DFT results

With DFT-PBEsol, we obtain for the (11-20) surface of Ba6IrPt intermetallic (No. 148) (thickness t = 11.4 Å) a density of states N(E) averaged over approximately EF ± 0.2 eV of 0.983 states/eV per atom.
Calculations on the (10-11) surface of Mn3Sn2 (R-3m) (17.8 Å film) with DFT-PBEsol (remark: not the ground state; doubtful: the cells may be in different spin or electronic states, so their differences needn't come from the stated change) yield a net spin moment of 0.42 Bohr magnetons per atom.
Calculations on W on the Ta site (site 1 of 3) in tantalum vanadium carbide Ta6VC7 (No. 166) (5.56% W doping) with rVV10 yield a density of states N(E) averaged over approximately EF ± 0.4 eV of 0.369 states/eV per atom.
Calculations on the (0 1 0) surface of LuHOSe (No. 11) (thickness t = 3.9 Å) with DFT-PBEsol yield a VBM depth below vacuum of 4.97 eV.
With HSE03, we obtain for a neutral Ag antisite on the Sn site (4-fold site) in ordered BaAg2Sn1.5Ge0.5 (No. 115) (supercell of 30 atoms) a density of states N(E) averaged over approximately EF ± 0.4 eV of 0.430 states/eV per atom.
With DFT-HSE06, we obtain for the (1 0 0) surface of V2Al3 intermetallic (No. 83) (thickness t = 9.0 Å) a density of states N(E) averaged over approximately EF ± 0.2 eV of 0.466 states/eV per atom.
Calculations on a neutral La vacancy in La2Zn7Ga intermetallic (No. 115) (supercell of 30 atoms) with optPBE-vdW yield a density of states N(E) averaged over approximately EF ± 0.4 eV of 0.557 states/eV per atom.
Calculations on In2VO5 (Cmcm) with DFT-r2SCAN yield a net spin moment of 0.12 Bohr magnetons per atom.
Calculations on RuPb2 (I4/mcm) with DFT-PBEsol yield a θD^el of 224.2 K.
With DFT-HSE06, we obtain for As on the N site (site 1 of 2) in β-dichromium nitride (No. 162) (16.7% As doping) a density of states N(E) averaged over approximately EF ± 0.4 eV of 0.479 states/eV per atom.
Calculations on SrRuIrGa2 intermetallic (No. 119) with DFT-HSE06 yield a density of states N(E) averaged over approximately EF ± 0.2 eV of 0.496 states/eV per atom.
With DFT-PBEsol, we obtain for the (10-10) surface of magnesium cadmium zinc sulfide MgCd2Zn3S6 (No. 157) (thickness t = 17.6 Å) an electron affinity χ of 4.03 eV.
Calculations on a sheet of ZrTi3Te8 (R-3m) (3 layers) with DFT (LDA) (remark: doubtful) yield a density of states N(E) averaged over approximately EF ± 0.2 eV of 0.396 states/eV per atom.
Calculations on the (100) surface of Mg5LaY2 (I4/mmm) (10.6 Å film) with DFT-r2SCAN yield a mean nearest-neighbor separation of 3.197 Å, an extent of the slab's atomic coordinates along the surface normal of 8.238 Å and a shortest interatomic distance of 3.116 Å.
Calculations on Ge on the Si site in scandium palladium silicide ScPdSi (No. 62) (substitution level 1/8) with r²SCAN+SOC yield a density of states N(E) averaged over approximately EF ± 0.4 eV of 0.516 states/eV per atom.
Calculations on Ti3IrCo2 intermetallic (No. 164) with DFT-PBEsol yield a lattice constant a of 4.241 Å and a cell length c of 10.38 Å.